When an O atom (bonded to 2 In and 2 Zn at 1.95 to 2.20 Å) in In-Ga-Zn oxide (amorphous, 3:1:2 metal atomic ratio) (quenched structure 3, no defects) is calculated with LAK on r2SCAN geometries (remark: such values missed their lab check; a learned potential made the glass), the NQCC C_Q for ¹⁷O is -1.12 MHz.

When TiO$_{2}$ (anatase, 8 f.u.) with In on 2 of the Ti sites and 2 H in interstitial positions (most stable arrangement identified, cell fully relaxed at 0 GPa) is calculated with r2SCAN+rVV10 (remark: this method missed its lab check; these methods wrongly put other TiO2 phases below rutile), the total energy with respect to the rutile phase is 79.9 meV per formula unit.

When an unsupported (101) nanosheet comprising 5 cationic layers of t-ZrO$_{2}$ (P42/nmc) (planes indexed in a 3.6 Å × 3.6 Å × 5.2 Å cell, peroxide-type O adatom coverage of 1 per 45 Å² cell on each face) is calculated with one-shot HSE06 on r2SCAN+rVV10 orbitals and geometries (remark: not checked against measurements), the γ$_{surf}$ (mean of both faces, relative to the crystal and free O2 at 0 K) is 1.18 J/m2, the ΔE vs. bulk m-phase (P21/c) and free O$_{2}$ at 0 K is 432.1 meV per cation, the E(parent bulk) − E(monoclinic P21/c bulk) is 96.6 meV per cation, the ΔE per O added as peroxide (from bare film + O$_{2}$, ΔE < 0 favourable) is 0.063 eV and the ionisation potential shift relative to the clean slab (measured from the bulk valence band maximum, averaged over the two faces) is 0.61 eV.

When a shorted metal-ferroelectric-metal structure of Pca2_1 Hf$_{0.5}$Zr$_{0.5}$O$_{2}$(111) with Ru(0001) as top and bottom electrodes (hcp ruthenium strained onto a cation-ordered film of 6 cation planes, sharp-interface monodomain model, P relative to the cubic CaF₂-type structure, 1/4 oxygen atom inserted per terminal cation at the upper interface, polarized from bottom to top) is calculated with LDA on r2SCAN+rVV10 geometries (remark: the same calculation in HSE06 missed its lab check), the E$_{C}$ − E$_{F}$ at the interface that the polarisation points away from is 1.51 eV, the Φ$_{n}$ (P pointing toward the interface) is 1.64 eV, the E$_{F}$ − E$_{V}$ at the interface that the polarisation points away from is 2.46 eV and the p-type SBH (polarization into the interface) is 2.34 eV.

When polar orthorhombic (Pca21) HfO2 with Nb on 3.12% of the cation sites and N on 1.56% of the anion sites (stress-free, one quasi-random Hf31NbO63N cell) is calculated with r2SCAN+rVV10 (remark: not checked against measurements), the bulk modulus (Voigt–Reuss–Hill average) is 228 GPa and the modulus of rigidity (Hill average) is 121 GPa.

We ran DFT (r2SCAN) on polar orthorhombic ZrO$_{2}$ (space group 29) with cation-site Sr at 3.12% and compensating O vacancies on 1.56% of the O sublattice (lattice-matched to the polar phase's (001) plane under 0% biaxial strain, own minimum-energy orientation, cation disorder from a single Zr$_{31}$SrO$_{63}$ SQS) (remark: not checked against measurements) and found that its shortest axis of the pseudocubic unit cell is 5.078 Å, its median of the three pseudocubic lattice parameters is 5.121 Å and its long-axis lattice parameter of the pseudocubic cell is 5.297 Å.

When Rh(CO)$_{4}$* → Rh(CO)$_{3}$* + CO* on Rh(111) precovered with 4.0 O atoms/nm² (in-plane cell area 1.01 nm²) is calculated with rev-vdW-DF2 (remark: this method puts whole depositions too far uphill; a ligand is bound by another atom than usual; the layer rearranges into a higher form than its reference, and a lower one may exist; the search may have missed a lower arrangement of the layer), the reaction energy with each species adsorbed separately is -0.46 eV.

When HN(CH$_{3}$)$_{2}$(ads) → N(CH$_{3}$)$_{2}$(ads) + H(ads) on Si-terminated NbSi$_{2}$(10$\bar{1}$2) is calculated with r2SCAN+rVV10//rev-vdW-DF2 (remark: the same calculation in rev-vdW-DF2 missed its lab check), the reaction barrier measured from the adsorbed reactant is 0.94 eV and the E$_{TS}$ relative to the gas-phase reactant is -0.33 eV.

When a substrate-free layer, 0.72 nm thick, parallel to the (100) plane of NiAl (space group #221) (5 atomic planes, Al termination on each side, ordered Cl adsorption on the top surface at 6.1 atoms nm⁻², [011] transport at 300 K) is calculated with PBEsol on rescaled r2SCAN geometries (remark: not checked against measurements; for the clean film: a slightly lower magnetic state may exist), the ballistic conductance ratio G/G$_{clean}$ (same crystallographic direction) is 0.666.

When the reaction [C4H9O3P]H* + HfCl4 → [C4H9O3P]HfCl3* + HCl at a full inhibitor layer of butylphosphonic acid (bound by BuPO3H2 → PC4H10O3* + ½ H2; 5.6 per nm²), less one molecule per cell, on pristine (100) surface of TiN (A = 1.78 nm² per cell) is calculated with r2SCAN+rVV10 (remark: an unconfirmed saddle), the Bader charge on the reacting O atom in the transition state is -1.45 e, the Bader charge on the reacting H atom in the transition state is 0.45 e, the Bader charge on the reacting Hf atom in the transition state is 2.47 e and the Bader charge on the reacting Cl atom in the transition state is -0.46 e.

When an In atom (neighbours O at 2.06, 2.07, 2.12 and 2.22 Å; nearest metal Ga at 2.98 Å; 1.81 Å from the defect) with the most spin in its sphere at an O vacancy (charge +1; the missing O was bonded to 4 In; nearest metals In at 1.8 Å, In at 2.1 Å, In at 2.2 Å, In at 2.6 Å and In at 3.6 Å) in In-Ga-Zn oxide (amorphous, 4:1:1 metal atomic ratio) is calculated with LAK on r2SCAN geometries (remark: not checked against measurements; a learned potential made the glass; the isotropic part lacks core polarization; this form is never the stable one in HSE06), the isotropic ¹¹⁵In HFCC is 1907 MHz, the smallest-magnitude principal value of the ¹¹⁵In hyperfine tensor is 1837 MHz, the middle eigenvalue of the In-115 hyperfine matrix (ordered by magnitude) is 1840 MHz and the principal ¹¹⁵In hyperfine coupling constant of greatest magnitude is 2043 MHz.

We ran transition-state theory on rev-vdW-DF2//r2SCAN+rVV10 on tricarbonyl(trimethylenemethane)ruthenium adsorbed on a full inhibitor layer of hexafluoroacetylacetone (enol) (bound by Hhfac → C5HO2F6* + ½ H2; 2.7 per nm²), less one molecule per cell, on bare copper(111) (A = 1.48 nm² per cell) (remark: not checked against measurements; the inhibitors move aside, over an unknown barrier; with estimated vibrations) and found that its Arrhenius E$_{des}$ for intact molecular desorption at 250 °C is 0.59 eV, its log10[k$_{des}$,mol (s⁻¹)] at 150 °C is 10.6, its log10[k$_{des}$,mol (s⁻¹)] at 250 °C is 12.0 and its log10[k$_{des}$,mol (s⁻¹)] at 350 °C is 12.9.